Computed values

1. Ti8N5 [C2/m]: r2SCAN meta-GGA ΔHf -1.61 eV/atom
2. MnFeB [Fmmm]: revTPSS ΔHf -0.38 eV/atom
3. ThFeAl4 [Cmcm]: r2SCAN meta-GGA ΔHf -0.32 eV/atom
4. Pd3Tl2Se2 [R-3m]: r2SCAN meta-GGA ΔHf -0.40 eV/atom
5. Sc3TeS [P2_1/m]: r2SCAN meta-GGA ΔHf -1.31 eV/atom
6. LiH2SeI [Pmma]: r2SCAN+D4 ΔHf -0.54 eV/atom
7. Au2TlBi4 [P42/mnm]: r2SCAN+rVV10 ΔHf 0.07 eV/atom
8. Zr7Pd16Ga8Bi [Fm-3m]: r2SCAN meta-GGA ΔHf -0.68 eV/atom
9. Sr7SnW16O48 [Cm]: r2SCAN+U ΔHf -2.39 eV/atom
10. ZrMoCr [Imma]: r2SCAN meta-GGA ΔHf 0.01 eV/atom
11. Rh2VTe2 [Pbam]: r2SCAN+rVV10 ΔHf -0.37 eV/atom
12. NbV3Sb4O20 [P2]: r2SCAN+rVV10 ΔHf -1.89 eV/atom